Simulation summary

Within GGA-PBEsol, Al,Ce-codoped polar orthorhombic (Pca2_1) ZrO2 with Al on 6.25% and Ce on 3.12% of the cation sites and compensating vacancies on 1.56% of the O sites (stress-free, one quasi-random Zr29Al2CeO63 cell, uniform polarization reversal with oxygen crossing the cation planes, through Pbcm) (remark: the same calculation in r2SCAN+rVV10 missed its lab check; real films switch at far lower fields) is found to have an Ec (intrinsic, max. path slope, forward) of 13.9 MV/cm and an intrinsic switching field from the maximum slope of the energy path, backward of 13.5 MV/cm.

Within GGA-PBEsol, wurtzite GaN with charge-compensating vacancies on 2.08% of cation sites and 2.08% of N sites (stress-free, Ga47N47 cell, uniform polarization reversal through the layered hexagonal structure) (remark: the same calculation in r2SCAN+rVV10 missed its lab check; real films switch at far lower fields) is found to have an Ec (intrinsic, max. path slope, forward) of 38.4 MV/cm and an intrinsic switching field from the maximum slope of the energy path, backward of 38.5 MV/cm.

calcium- and silicon-codoped wurtzite AlN, with 25% and 25% of cation sites occupied, respectively (stress-free, one quasi-random Al24Ca12Si12N48 cell, uniform polarization reversal through the layered hexagonal structure) was studied in r2SCAN+rVV10 (remark: this method missed its lab check; real films switch at far lower fields), where its Ec (intrinsic, max. path slope, forward) equals 48.8 MV/cm and its intrinsic switching field from the maximum slope of the energy path, backward equals 38.3 MV/cm.

Within r2SCAN meta-GGA, polar orthorhombic HfO2 with Si substituting for 6.25% of the cations ((111) film at 0% biaxial strain, one quasi-random Hf30Si2O64 cell, uniform polarization reversal with the polar and spacer layers swapping roles) (remark: the same calculation in r2SCAN+rVV10 missed its lab check; another path to the same state is lower; real films switch at far lower fields) is found to have an Ec (intrinsic, max. path slope, forward) of 5.7 MV/cm and an intrinsic switching field from the maximum slope of the energy path, backward of 5.7 MV/cm.

polar orthorhombic ZrO2 containing Ge on 6.25% of cation sites and uncompensated V_O on 1.56% of O sites (stress-free, one quasi-random Zr30Ge2O63 cell, uniform polarization reversal with oxygen crossing the cation planes, through Pbcm) was studied in DFT-LDA (remark: the same calculation in r2SCAN+rVV10 missed its lab check; real films switch at far lower fields), where its Ec (intrinsic, max. path slope, forward) equals 14.1 MV/cm and its intrinsic switching field from the maximum slope of the energy path, backward equals 13.7 MV/cm.

Within GGA-PBEsol, magnesium-doped HfO2 in the polar Pca2_1 phase, Mg on 3.12% of cation sites with compensating V_O on 1.56% of O sites ((001) film at +1% biaxial strain, one quasi-random Hf31MgO63 cell, uniform polarization reversal with the polar and spacer layers swapping roles) (remark: the same calculation in r2SCAN+rVV10 missed its lab check; real films switch at far lower fields) is found to have an Ec (intrinsic, max. path slope, forward) of 26.2 MV/cm and an intrinsic switching field from the maximum slope of the energy path, backward of 28.2 MV/cm.

Within DFT-LDA, wurtzite ZnO alloyed with Mg at 16.7% of the cation sites ((0001) film at +1% biaxial strain, one quasi-random Zn40Mg8O48 cell, uniform polarization reversal through the layered hexagonal structure) (remark: the same calculation in r2SCAN+rVV10 missed its lab check; real films switch at far lower fields) is found to have an Ec (intrinsic, max. path slope, forward) of 22.3 MV/cm and an intrinsic switching field from the maximum slope of the energy path, backward of 22.3 MV/cm.

wurtzite GaN alloyed with B at 20.8% of the cation sites (stress-free, one quasi-random Ga38B10N48 cell, uniform polarization reversal through the layered hexagonal structure) was studied in r2SCAN+rVV10 (remark: this method missed its lab check; real films switch at far lower fields), where its Ec (intrinsic, max. path slope, forward) equals 39.0 MV/cm and its intrinsic switching field from the maximum slope of the energy path, backward equals 37.0 MV/cm.

wurtzite Al0.75Sc0.25N alloyed with Ga at 25% of the cation sites (stress-free, one quasi-random Al24Sc12Ga12N48 cell, uniform polarization reversal through the layered hexagonal structure) was studied in GGA-PBEsol (remark: the same calculation in r2SCAN+rVV10 missed its lab check; real films switch at far lower fields), where its Ec (intrinsic, max. path slope, forward) equals 18.6 MV/cm and its intrinsic switching field from the maximum slope of the energy path, backward equals 18.5 MV/cm.

Within r2SCAN+rVV10, Ta/N co-substituted polar orthorhombic ZrO2, Ta at 12.5% of the cation sublattice and N at 6.25% of the anion sublattice (stress-free, one quasi-random Zr28Ta4O60N4 cell, uniform polarization reversal through the tetragonal structure) (remark: this method missed its lab check; real films switch at far lower fields) is found to have an Ec (intrinsic, max. path slope, forward) of 8.5 MV/cm and an intrinsic switching field from the maximum slope of the energy path, backward of 12.0 MV/cm.

Within GGA-PBEsol, wz-AlN with In on 25% of all cation sites, added plane by plane to adjacent (0001) layers (stress-free, Al36In12N48 cell, uniform polarization reversal through the layered hexagonal structure) (remark: the same calculation in r2SCAN+rVV10 missed its lab check; real films switch at far lower fields) is found to have an Ec (intrinsic, max. path slope, forward) of 35.9 MV/cm and an intrinsic switching field from the maximum slope of the energy path, backward of 35.9 MV/cm.

Within GGA-PBEsol, wurtzite Al0.75Sc0.25N alloyed with Ga at 8.33% of the cation sites ((0001) film at +1% biaxial strain, one quasi-random Al32Sc12Ga4N48 cell, uniform polarization reversal through the layered hexagonal structure) (remark: the same calculation in r2SCAN+rVV10 missed its lab check; real films switch at far lower fields) is found to have an Ec (intrinsic, max. path slope, forward) of 20.7 MV/cm and an intrinsic switching field from the maximum slope of the energy path, backward of 20.1 MV/cm.

Within DFT-LDA, zinc- and silicon-codoped wurtzite AlN, with 16.7% and 16.7% of cation sites occupied, respectively (stress-free, one quasi-random Al32Zn8Si8N48 cell, uniform polarization reversal through the layered hexagonal structure) (remark: the same calculation in r2SCAN+rVV10 missed its lab check; real films switch at far lower fields) is found to have an Ec (intrinsic, max. path slope, forward) of 36.4 MV/cm and an intrinsic switching field from the maximum slope of the energy path, backward of 36.3 MV/cm.

Within GGA-PBEsol, wurtzite AlN alloyed with Y at 25% of the cation sites (stress-free, one quasi-random Al36Y12N48 cell, uniform polarization reversal through the layered hexagonal structure) (remark: the same calculation in r2SCAN+rVV10 missed its lab check; real films switch at far lower fields) is found to have an Ec (intrinsic, max. path slope, forward) of 22.6 MV/cm and an intrinsic switching field from the maximum slope of the energy path, backward of 20.6 MV/cm.

scandium-doped Hf0.5Zr0.5O2 in the polar Pca2_1 phase, Sc on 6.25% of cation sites with compensating V_O on 1.56% of O sites ((111) film at +3% biaxial strain, one quasi-random Hf15Zr15Sc2O63 cell, uniform polarization reversal with oxygen crossing the cation planes, through Pbcm) was studied in DFT-LDA (remark: the same calculation in r2SCAN+rVV10 missed its lab check; real films switch at far lower fields), where its Ec (intrinsic, max. path slope, forward) equals 18.6 MV/cm and its intrinsic switching field from the maximum slope of the energy path, backward equals 19.5 MV/cm.

polar Pca2₁ orthorhombic ZrO2 ((111) film at +1% biaxial strain, uniform polarization reversal with the polar and spacer layers swapping roles) was studied in r2SCAN+rVV10 (remark: this method missed its lab check; real films switch at far lower fields), where its Ec (intrinsic, max. path slope, forward) equals 10.3 MV/cm and its intrinsic switching field from the maximum slope of the energy path, backward equals 10.3 MV/cm.

polar orthorhombic Hf0.5Zr0.5O2 with Ce substituting for 6.25% of the cations ((111) film at -1% biaxial strain, one quasi-random Hf15Zr15Ce2O64 cell, uniform polarization reversal with oxygen crossing the cation planes, through Pbcm) was studied in r2SCAN meta-GGA (remark: the same calculation in r2SCAN+rVV10 missed its lab check; real films switch at far lower fields), where its Ec (intrinsic, max. path slope, forward) equals 16.1 MV/cm and its intrinsic switching field from the maximum slope of the energy path, backward equals 16.0 MV/cm.

Within GGA-PBEsol, Ca-doped wurtzite GaN with 12.5% cation substitution and compensating N vacancies on 4.17% of N sites (stress-free, one quasi-random Ga42Ca6N46 cell, uniform polarization reversal through the layered hexagonal structure) (remark: the same calculation in r2SCAN+rVV10 missed its lab check; real films switch at far lower fields) is found to have an Ec (intrinsic, max. path slope, forward) of 31.6 MV/cm and an intrinsic switching field from the maximum slope of the energy path, backward of 33.3 MV/cm.

polar orthorhombic (Pca21) Hf0.5Zr0.5O2 with Al on 6.25% of the cation sites and Ta on 6.25% of the cation sites (stress-free, one quasi-random Hf14Zr14Al2Ta2O64 cell, uniform polarization reversal with oxygen crossing the cation planes, through Pbcm) was studied in GGA-PBEsol (remark: the same calculation in r2SCAN+rVV10 missed its lab check; real films switch at far lower fields), where its Ec (intrinsic, max. path slope, forward) equals 15.0 MV/cm and its intrinsic switching field from the maximum slope of the energy path, backward equals 15.3 MV/cm.

wurtzite GaN alloyed with Gd at 16.7% of the cation sites ((0001) film at +2% biaxial strain, one quasi-random Ga40Gd8N48 cell, uniform polarization reversal through the layered hexagonal structure) was studied in DFT-LDA (remark: the same calculation in r2SCAN+rVV10 missed its lab check; real films switch at far lower fields), where its Ec (intrinsic, max. path slope, forward) equals 31.5 MV/cm and its intrinsic switching field from the maximum slope of the energy path, backward equals 31.6 MV/cm.

Within GGA-PBEsol, wurtzite GaN alloyed with B at 8.33% of the cation sites (stress-free, one quasi-random Ga44B4N48 cell, uniform polarization reversal through the layered hexagonal structure) (remark: the same calculation in r2SCAN+rVV10 missed its lab check; real films switch at far lower fields) is found to have an Ec (intrinsic, max. path slope, forward) of 36.5 MV/cm and an intrinsic switching field from the maximum slope of the energy path, backward of 36.8 MV/cm.

zinc- and molybdenum-codoped wurtzite GaN, with 6.25% and 2.08% of cation sites occupied, respectively (stress-free, one quasi-random Ga44Zn3MoN48 cell, uniform polarization reversal through the layered hexagonal structure) was studied in GGA-PBEsol (remark: the same calculation in r2SCAN+rVV10 missed its lab check; real films switch at far lower fields), where its Ec (intrinsic, max. path slope, forward) equals 33.7 MV/cm and its intrinsic switching field from the maximum slope of the energy path, backward equals 34.7 MV/cm.

Within r2SCAN+rVV10, polar orthorhombic Hf0.5Zr0.5O2 with Ti substituting for 9.38% of the cations (stress-free, one quasi-random Zr15Hf14Ti3O64 cell, uniform polarization reversal with the polar and spacer layers swapping roles) (remark: this method missed its lab check; another path to the same state is lower; real films switch at far lower fields) is found to have an Ec (intrinsic, max. path slope, forward) of 11.9 MV/cm and an intrinsic switching field from the maximum slope of the energy path, backward of 11.9 MV/cm.

Within GGA-PBEsol, gallium-doped Hf0.5Zr0.5O2 in the polar Pca2_1 phase, Ga on 6.25% of cation sites with compensating V_O on 1.56% of O sites ((001) film at -1% biaxial strain, one quasi-random Hf15Zr15Ga2O63 cell, uniform polarization reversal through the tetragonal structure) (remark: the same calculation in r2SCAN+rVV10 missed its lab check; real films switch at far lower fields) is found to have an Ec (intrinsic, max. path slope, forward) of 7.2 MV/cm and an intrinsic switching field from the maximum slope of the energy path, backward of 4.9 MV/cm.